First-principles data

rubidium potassium osmium oxide (RbK2OsO4) [I-4m2] by MACE-MPA-0+D3(BJ) (machine-learned potential) => volume 18.1 Å³ per atom
CaAgCu4 [I-4m2] by TM => volume 14.7 Å³ per atom
TiNiAl6 [C2] by EAM (force field) => volume 16.2 Å³ per atom
potassium barium antimonide (KBaSb) [F-43m] by PET-MAD-S 1.6 (machine-learned potential) => volume 46.5 Å³ per atom